Calculated properties

r²SCAN on r²SCAN+rVV10 geometries predicts that an m-ZrO2 (010) slab in vacuum (P21/c, 6 cation layers) (2 H2O(ads) per side per cell, cell area 27 Å²) (remark: not checked against measurements; sensitive to the arrangement of H) has an unsigned vacuum potential jump ΔV_vac between opposite faces of 0.55 eV. r²SCAN on r²SCAN+rVV10 geometries predicts that a free-standing (-101) film of 8 cation layers cut from monoclinic (P21/c) HfO2 (with 3 H2O taken up on each face per 35 Å² cell) (remark: not checked against measurements; sensitive to the arrangement of H) has an unsigned vacuum potential jump ΔV_vac between opposite faces of 0.07 eV.